Simulation summary

compound, system, functional, hydrogen–boron bond distance in the defect center [Å]
c-BN, "pair made of a H interstitial defect and a Mg dopant on a B site (H(i)–Mg(B)), Cs geometry, charge q = -2", HSE06 at r2SCAN's lattice, 1.158